| Crystal | Symmetry | System | Theory | Result | lab value |
|---|---|---|---|---|---|
| monoclinic BiK3Cl6 | P2_1/c | ISPIN = 1 | HSEsol | mean atomic volume 30.2 Å3/atom | - |
| orthorhombic TeO3 | Cmcm | - | DFT (r2SCAN) | D_calc 5.49 g cm⁻³; formation energy ΔEcp relative to the most competing phases 24 meV/atom; cohesive energy per atom 3.61 eV/atom | TeO3 (amorphous): density 5075 kg/m³ |
| Mo2Te3Se | P3m1 | - | r2SCAN+rVV10 | bulk elastic modulus 42 GPa | - |
| LuCuO2 | R-3m | - | DFT (r2SCAN) | dE_g/dT near 300 K (fixed lattice, r2SCAN phonons) -0.797 meV/K | - |
| ZnTi6N4 | Cmcm | (001) surface | DFT (r2SCAN) | surface energy per unit area 2.18 J/m² | - |
| triclinic InMg11Se8S4 | P1 | ISPIN = 1 | HSEsol | ΔEf -1.35 eV/atom | - |
| hexagonal AlInO3 (21-30) surface | P6_3/mmc | - | DFT (r2SCAN) | surface energy per unit area 1.44 J/m² | - |
| ZrSb2 | P4/nmm | (001) surface | RPBE | CO adsorption energy (RPBE) -0.55 eV | - |
| orthorhombic ZnAs2O4 | Pnma | - | hybrid DFT (HSE06) | computed minimum vertical gap between the valence and conduction bands 3.98 eV | - |
| cubic AlNiCoZr | F-43m | H in an interstitial position | DFT (r2SCAN) | single-atom hydrogen binding energy in the host -0.25 eV; V(host + one H atom) − V(host) 2.9 Å³; net spin moment change of the simulation cell after inserting one hydrogen atom 0.56 μ_B; loss of net moment upon insertion of a single hydrogen atom -0.56 μ_B | - |
| triclinic PdRbCsGe2 (001) surface | P-1 | - | r2SCAN+rVV10 | surface energy per unit area 0.35 J/m² | - |
| orthorhombic Zn3Au4Cu4Pt20Ni11 | Cmmm | - | DFT (r2SCAN) | mean atomic volume 13.9 Å3/atom | - |
| tetragonal CoCaSi | P4/nmm | - | DFT (r2SCAN) | modulus of elasticity in shear 46 GPa; tensile modulus 111 GPa | - |
| cubic ZnIrTaMg | F-43m | - | DFT (r2SCAN) | modulus of elasticity in shear 67 GPa; tensile modulus 180 GPa | - |
| orthorhombic Sn3Tl5La2 | Cmmm | - | DFT (r2SCAN) | bulk elastic modulus 45 GPa | - |
| tetragonal Mn4CoN4 | I4/m | - | DFT (r2SCAN) | highest magnetic moment on any atom 3.19 μ_B; net magnetization 0.00 T; absolute value of the spin polarization at EF 0.00 %; lowest energy among non-FM spin configurations, referenced to FM -154.6 meV per magnetic atom | - |